Compound	Space group	System	Functional	Remark	Result
trigonal Ge3SSeTe	P3m1	isolated sheet, 1L nanosheet	HSE03	doubtful	electron affinity (EA) 5.37 eV
hexagonal WMo2C3	P-6m2	-	PET-OMat-S (machine-learned potential)	-	bulk modulus K 356 GPa